{"compound": "zinc-blende carborundum", "system": "B_C, 3C polytype, charge +1, spin 1, about C3v symmetry, nucleus: Si with 4 C at 1.88 to 1.89 Å, 3.64 Å from the atom with the most spin, mean of 3 alike", "method": "PBEsol on HSE06 geometries", "remark": "the ground state is unsure; the isotropic part lacks core polarization", "isotropic ²⁹Si hyperfine parameter A_iso [MHz]": 2.86, "axial spin-dipolar term b of the ²⁹Si A-tensor (A∥ = a_iso + 2b) [MHz]": -0.09}
{"compound": "the reaction Sc(CH3CH(CH2)CH3)Cp2* → Sc(CH3C(CH2)CH3)Cp2* + H* on Al/Sc-terminated Al3Sc(111)", "method": "harmonic transition-state theory on r²SCAN+rVV10//rev-vdW-DF2", "remark": "the same calculation in rev-vdW-DF2 missed its lab check on barriers", "log10 of the reverse rate coefficient in s⁻¹ per surface site at 300 °C, for unit coverages of the reacting species": 8.4}
{"compound": "one Cs atom on suspended single-layer 1H-WS2 with two adjacent S2 double vacancies, each an empty column", "system": "where it lands, in a periodic sheet of 77 atoms", "method": "HSE06+rVV10 on r²SCAN+rVV10 geometries", "HOMO energy referenced to vacuum at the atom-bearing face [eV]": -4.70, "lowest unoccupied molecular orbital (LUMO) energy with respect to the vacuum on the atom's side of the sheet [eV]": -3.77}
{"compound": "gaseous ZrF2(NMe2)2", "system": "name: bis(dimethylamido)difluorozirconium", "method": "binary-encounter-Bethe (BEB) theory on Hartree-Fock orbitals with an ωB97M-V threshold", "remark": "not checked against measurements; Hartree-Fock's electronic state may differ from DFT's", "electron-impact total ionization cross section (TICS) at 10 eV [Å²]": 0.291, "electron-impact total ionization cross section (TICS) at 12 eV [Å²]": 0.875, "electron-impact total ionization cross section (TICS) at 15 eV [Å²]": 2.02, "electron-impact total ionization cross section (TICS) at 20 eV [Å²]": 5.64, "electron-impact total ionization cross section (TICS) at 30 eV [Å²]": 12.0, "electron-impact total ionization cross section (TICS) at 50 eV [Å²]": 17.9}
{"compound": "a free-standing (001) film of 4 cation layers cut from polar orthorhombic (Pca21) ZrO2", "system": "polar axis c, bare, faces named by its polarization as cut", "method": "HSE06 on r²SCAN+rVV10 geometries", "remark": "not checked against measurements; the film left that phase as it relaxed, and what it became depends on the search; the k-mesh can miss a band edge", "ionization energy (IE) of the surface toward which the polarization points [eV]": 8.07, "ionization potential of the negatively polarized surface [eV]": 8.07, "electron affinity χ of the positively poled surface [eV]": 3.01, "electron affinity (negative polarization face) [eV]": 3.01, "computed VBM–CBM gap (counting any surface states) [eV]": 5.06}
{"compound": "gas-phase reaction H2O + SiCl(OSiH3)3 → HCl + Si(OH)(OSiH3)3", "system": "second reactant: a molecular model of a chloride; surface modeled: silica", "method": "transition-state theory with Eckart tunneling on r²SCAN-D4//ωB97X-D3(BJ)", "remark": "not checked against measurements", "log10 rate constant (cm3 molecule-1 s-1, 100 °C, high-P limit)": -25.0, "log10 rate constant (cm3 molecule-1 s-1, 200 °C, high-P limit)": -22.9, "log10 rate constant (cm3 molecule-1 s-1, 300 °C, high-P limit)": -21.4, "log10 rate constant (cm3 molecule-1 s-1, 400 °C, high-P limit)": -20.3}
{"compound": "near-interfacial N-DB (backed by 2 Si, H added) in the Si2N2O/Si(001) stack", "system": "4.6 Å into the amorphous Si2N2O from interface 1", "method": "HISS", "remark": "one site in one model; a lower structure may be missing; not checked against measurements", "passivation energy relative to H2 molecules (negative if exothermic) with the Fermi level at Si midgap [eV]": -1.67}
{"compound": "reaction BC* → B* + C* on Al/Ir-terminated IrAl(110)", "method": "optB88-vdW//rev-vdW-DF2", "remark": "not checked against measurements", "reaction energy with each species adsorbed separately [eV]": 0.29}
{"compound": "the gas-phase reaction TaF4(NH2) → TaF3(NH2) + F", "method": "a collision-limit estimate on ωB97M-V//PBE0-D3(BJ)", "remark": "not checked against measurements", "log10 k∞ (s⁻¹), upper bound, 200 °C": -48.0, "log10 k∞ (s⁻¹), upper bound, 300 °C": -36.4, "log10 k∞ (s⁻¹), upper bound, 400 °C": -28.3}
{"compound": "perovskite SrTiO3 with 4 Ca for Sr in 8 formula units", "system": "one quasi-random cell, (001) film at -3% biaxial strain, space group P42mc, pseudocubic axes a ≤ b, single domain at 0 K and fixed strain", "method": "r²SCAN+rVV10 with PBEsol's Born charges and ε∞", "remark": "this method missed its lab check; the perovskite cell's tilts and polarity may come from its cation order; for one orientation of the dopants; the cell is polar, so this may be a frozen ferroelectric's response; r2SCAN+rVV10 missed a lab check of how strain shifts anatase's soft mode; omits the quantum motion that keeps real SrTiO3 non-polar", "P_ind normal to the film (E = 1 MV/cm, softer sense) [μC/cm2]": 2.49, "electrostatic energy density stored at 1 MV/cm in the dielectrically softer direction along the film normal [J/cm³]": 1.28}
{"compound": "near-interface Si dangling-bond defect backed by one N and two C at nitrided SiO2 on 4H-SiC(11-20)", "system": "0.6 Å into the 4H-SiC from interface 1, total charge 0, reaction: Si• + NH3 → Si-NH2 + H", "method": "r²SCAN", "remark": "one path at one site in one model; the bonds that change differ from those named; not checked against measurements", "energy of the initial state with respect to the neutral dangling bond plus free NH3 [eV]": -0.63, "TS energy referenced to the separated reactants, neutral dangling bond and gas-phase NH3 [eV]": 0.61, "final-state energy relative to the isolated neutral dangling bond and gas-phase NH3 [eV]": 0.36}
{"compound": "interstitial fluorine in amorphous indium gallium zinc oxide (In:Ga:Zn = 4:2:3)", "system": "at a site where it rests at charge -1 as a fluoride ion, with F bonded to In at 2.25 Å, In at 2.31 Å, In at 2.46 Å, Fermi level at the conduction band minimum, against ½F2", "method": "HSE", "remark": "a learned potential made the glass; not checked against measurements; one site in one model", "formation energy in charge state -1 [eV]": -3.15}
{"compound": "gas-phase reaction AlH(CH3)F → AlF + CH4", "method": "ωB97M-V//PBE0-D3(BJ)", "remark": "this method missed its lab check on main-group barriers; spin-contaminated", "transition-state enthalpy relative to reactants at 298 K, one step [kJ mol⁻¹]": 357.5}
{"compound": "bare Cu(111) slab", "system": "tetrakis(tert-butoxo)hafnium adsorbed on a full inhibitor layer of butylphosphonic acid (bound by BuPO3H2 → PC4H10O3* + ½ H2; 5.4 per nm²), less one molecule per cell,, 1.48 nm² cell", "method": "optB88-vdW//r²SCAN+rVV10", "remark": "not checked against measurements; the reference layer relaxed to a lower form", "molecular adsorption energy (negative if bound) [eV]": -1.11}
{"compound": "non-crystalline HfO2 with 6.7 surface OH groups per square nanometer", "system": "reaction O-H* + Hf(OtBu)4 → O-Hf(OtBu)3* + tBuOH (Hf(OtBu)4 = tetrakis(tert-butoxo)hafnium) at a full inhibitor layer of butanethiol (bound by BuSH + OH* → C4H9S* + H2O; 3.3 per nm²), less one molecule per cell,, 1.19 nm² cell", "method": "HSE06-D3(BJ)//r²SCAN+rVV10", "remark": "not checked against measurements; one patch of a glass that a learned potential made; the separated products may be too high", "reaction energy including product desorption, relative to the separated reactants [eV]": -0.81}
{"compound": "amorphous AlOF", "system": "reaction Al* + 3 F* + 2 CH3OH(g) → Al vacancy + AlF(OCH3)2(g) + 2 HF(g) at a top Al atom (originally bonded to 4 F and 2 O), in a rebuilt form of the surface, 1.39 nm² cell", "method": "ωB97M-V//r²SCAN+rVV10", "remark": "r2SCAN+rVV10 missed its lab check on which materials etch; one site of one small amorphous model", "energy of the overall reaction per atom removed [eV]": 6.36}
{"compound": "InGaZnO4 in a low-density amorphous state at 5.24 g/cm³", "system": "O atom (bonded to 1 In and 3 Zn; 2.56 Å from the defect) at interstitial H (charge -1; as a hydroxyl; nearest metals In at 2.4 Å, In at 2.5 Å, Zn at 2.6 Å, Zn at 2.8 Å and Ga at 3.1 Å)", "method": "r²SCAN", "remark": "not checked against measurements; a learned potential made the glass; metals trap two of the electrons, and in HSE06 such forms are almost never as stable as charge +1; includes a lasting rearrangement of the glass; without the cell's charged background, about 0.2 eV higher per unit of positive charge; with the core hole its sign may differ", "ΔEB(O 1s, initial state) with respect to the pristine-film O average [eV]": 0.01, "initial-state ΔBE(O 1s) vs. the same atom without the defect [eV]": 0.11}
{"compound": "amorphous Ga-Zn oxide (Ga:Zn = 1:1)", "system": "Zn atom (bonded to 5 O; 2.65 Å from the defect) at an O vacancy holding one H (charge -1; as H on metal; the missing O was bonded to 1 Ga and 3 Zn; nearest metals Ga at 1.5 Å, Zn at 1.7 Å, Zn at 1.8 Å, Zn at 2.0 Å and Ga at 3.3 Å)", "method": "r²SCAN", "remark": "not checked against measurements; a learned potential made the glass; metals trap two of the electrons, and in HSE06 such forms are almost never as stable as charge +1; without the cell's charged background, about 0.2 eV higher per unit of positive charge; with the core hole its sign may differ", "ΔEB(Zn 1s, initial state) with respect to the pristine-film Zn average [eV]": -0.43, "initial-state ΔBE(Zn 1s) vs. the same atom without the defect [eV]": 0.18}
{"compound": "Mo(110) (clean surface)", "system": "Br atom (bonded to Hf, and to 3 Mo of the surface; one of 2 alike) of intact adsorbed HfBr4, coverage 0.89 per nm²", "method": "r²SCAN ΔSCF on r²SCAN+rVV10 geometries", "remark": "its lab check passed, but had no case like this; partly dissociated, with a bond stretched by over 18%", "Br 3d5/2 BE (vs. EF, one-point calibration to experiment) [eV]": 69.96}
{"compound": "crystalline Si(001) with a nitrided SiO2 overlayer", "system": "N atom (bonded to 3 Si at 1.72 to 1.80 Å; 3.5 Å from the defect's centre; 0.4 Å into the amorphous SiO2 from the interface) at a Si dangling bond (backed by three Si) (charge 0; spin moment 1 μB; 1.4 Å into the Si from the interface) in a stack", "method": "r²SCAN ΔSCF on HSE06 geometries", "remark": "atoms' shifts narrowly missed their lab check; one small model of the interface; the mean of any spin-split line", "N 1s core-level shift (CLS) referenced to the same atom in the defect-free cell [eV]": -0.03}
{"compound": "TiN", "space_group": "Fm-3m", "system": "Ru on Ti's site, rich limits set by the pure elements or spontaneous vacancies, ignoring other compounds", "method": "r²SCAN", "remark": "not checked against measurements", "Ru impurity formation energy in the Ti-rich limit, referenced to bulk Ru [eV]": 4.07, "Ru impurity formation energy in the N-rich limit, referenced to bulk Ru [eV]": 1.85}
{"compound": "gas-phase metathesis of WCl6 with SiH3N(CH3)2 to form W(N(CH3)2)Cl5 and SiH3Cl", "method": "transition-state theory with Eckart tunneling on ωB97M-V//ωB97X-D3(BJ)", "remark": "not checked against measurements; part of the path wasn't followed, so the barrier may be higher", "log10 rate constant (cm3 molecule-1 s-1, 100 °C, high-P limit)": -28.3, "log10 rate constant (cm3 molecule-1 s-1, 200 °C, high-P limit)": -25.7, "log10 rate constant (cm3 molecule-1 s-1, 300 °C, high-P limit)": -24.0, "log10 rate constant (cm3 molecule-1 s-1, 400 °C, high-P limit)": -22.7}
{"compound": "amorphous TiO2 with 4.1 OH per nm²", "system": "RuO4 adsorbed, 1.46 nm² cell", "method": "r²SCAN+rVV10", "remark": "one patch of a glass that a learned potential made", "adsorption-induced dipole moment per cell, positive if its positive end points away from the surface [e Å]": 0.12, "ZPE correction to the adsorption energy [eV]": 0.03, "harmonic adsorption entropy at 250 °C and 1 bar [J/(mol K)]": -156}
{"compound": "gas-phase dissociative electron attachment e⁻ + Li(allyl) → Li⁻ + allyl", "method": "CCSD(T)//ωB97X-D3(BJ)", "remark": "not checked against measurements", "minimum energy thermochemically required for the reaction at 0 K [eV]": 1.54}